Calculated properties

spinel CuAl$_5$S$_8$, for T = 600 K
functional: r²SCAN
phonon frequency at 50% of cumulative κ$_{lat}$ (grain size 100 nm): 76 cm-1
phonon frequency at 90% of cumulative κ$_{lat}$ (grain size 100 nm): 222 cm-1